- Y3Te2Se [I4/mmm], (110) surface, 5.9 Å film: DFT-HSE06 (remark: doubtful: it includes the strain energy of another functional's geometry) surface energy 0.30 J/m2
- NaCd2InS4 (100) surface [I-42m, no. 121], 9.0 Å slab: DFT-HSE06 ionization energy 6.45 eV
- GaAl2AsSb2 [Cm]: DFT-PBEsol lowest optical phonon at the zone centre (negative if imaginary) 58.52 cm⁻¹
- Ca3PtPd2Ni6 [C2/m, no. 12], gold substitutional on nickel, 1 in every 18 substituted: DFT-PBEsol (remark: doubtful: it relaxed to a cell whose proportions differ from the given one's by over 8%) density of states within about 0.4 eV of the Fermi level 0.943 states/eV per atom, spin polarisation near the Fermi level -18.07 %, net spin moment of the cell 4.716 μB, largest spin moment on one atom 0.297 μB